Computed values

gaseous VCl3(OEt), name: trichloro(ethoxo)vanadium
functional: ωB97X-D3(BJ)
largest chlorine–vanadium–oxygen bond angle: 117 deg